Sc$_6$IrRh$_3$Cu$_2$ intermetallic (Cm, No. 8) by DFT-r2SCAN -> average nearest-neighbor distance around Ir (CN = 8) 2.788 angstrom, average nearest-neighbor distance around Rh (CN = 8) 2.791 angstrom